Simulation summary

PET-OMat-S (machine-learned potential) run on Y2AgGa [P4/mmm] finished: elastic stiffness constant C44 = 41.42 GPa, ν (Hill average) = 0.331, polycrystalline P-wave velocity = 3.903 km s⁻¹, polycrystalline shear wave velocity = 1.960 km s⁻¹, Debye temperature from elastic constants = 228.3 K
r²SCAN+D3(BJ)-ATM+SOC run on WPtSi [Pnma] (remark: doubtful: it includes the strain energy of another functional's geometry) finished: formation enthalpy = -0.27 eV atom⁻¹
GFN1-xTB (tight binding) run on SnCSi6 [R3m] finished: lowest ω_opt(Γ) (< 0 if imaginary) = 67.83 cm⁻¹
GGA-PBE run on Mg2AsCl [P3m1], (0001) in-plane biaxial strain of +2.4% finished: mean atomic volume = 24.5 Å³ per atom
GFN1-xTB (tight binding) run on W3S4Se2, sheet, +1.5% uniaxial strain along a shortest lattice vector finished: calculated band gap = 2.02 eV
GGA-PBE run on Y3GaN4 [R-3m] finished: formation enthalpy = -1.20 eV atom⁻¹
GGA-PBEsol run on Sb2RuFeO6 [R3] finished: DOS within ~0.2 eV of EF = 0.655 states/eV per atom, spin polarization near EF = 15.44 %, maximum spin magnetic moment on a single atom = 3.570 μ_B
GGA-PBEsol run on HfS2, sheet finished: calculated lowest direct bandgap = 1.900 eV